(11-20) alpha-sodium aluminate surface, 5.7 Å thick film; PBEsol+D3(BJ); ionization potential 5.6 eV